ZnSnO2 (zinc tin oxide) [C2/m] by r2SCAN + spin-orbit coupling -> Seebeck coefficient S of the undoped material at 900 K -751 μV/K
intermetallic Mg4IrIn3 [P4/mmm] by DFT-r2SCAN -> V_zz(Ir) 21.3 ×10²¹ V/m², asymmetry parameter η of the Ir EFG tensor 0.00, abs(C_Q) for Ir 419 MHz, highest Ir NQR frequency 210 MHz
intermetallic V5Cr3 [P4/mmm] by DFT-r2SCAN -> second-order elastic constant C44 45.3 GPa, second-order elastic constant C66 35.7 GPa
In2GeS4 [Pnma], Mn_Ge defect, at the chemical potential limit most favorable to the defect by r2SCAN with HSE06 band edges -> energy of formation for net charge 0 with the electron chemical potential at the VBM 0.66 eV
ZnS [P3m1] by DFT-r2SCAN -> hole Fröhlich coupling constant 1.19, binding energy E_pol of a hole polaron 51 meV
LiMnPu2O8 (lithium manganese plutonium oxide) [Cmmm] by DFT-r2SCAN -> computed smallest direct band-gap energy E_g,dir 0.43 eV
intermetallic FePdPtAg [P4mm] by r2SCAN + spin-orbit coupling -> Pt orbital moment for magnetization along the a axis 0.104 μ_B, Ag orbital moment for magnetization along the a axis 0.004 μ_B
1T-TaSe2/ML MoSi2N4 by r2SCAN+rVV10 -> vacuum level (VL) shift due to the added sheet -0.157 eV